At the r2SCAN level, silver selenite (P21/c) shows a formation enthalpy of -0.6 eV atom⁻¹. When it is measured, the formation enthalpy is -87.3 kcal/mol, or -0.631 eV/atom (298 K). According to r2SCAN+rVV10, SbAs3Te6 (P21/m) has a formation enthalpy of 0.0 eV atom⁻¹. According to r2SCAN, Sr3CuPtO6 (C2/c) has a formation enthalpy of -2.1 eV atom⁻¹. According to r2SCAN, a random mixed crystal of TixZr1−xO2 (x = 0.875) (Pbca) has a formation enthalpy of -3.4 eV atom⁻¹. At the r2SCAN+U level, a random alloy of Ni0.5Zn0.5WO4 (P2/c) shows a formation enthalpy of -2.0 eV atom⁻¹. At the r2SCAN+U level, Ruddlesden–Popper Sr3V2O7 (I4/mmm) shows a formation enthalpy of -3.0 eV atom⁻¹. According to r2SCAN, a random alloy of ZnMgPN3 (Cmc21) has a formation enthalpy of -0.8 eV atom⁻¹. At the r2SCAN level, a random mixed crystal of CuxAg1−xGaS2 (x = 0.375) (I-42d) shows a formation enthalpy of -0.7 eV atom⁻¹.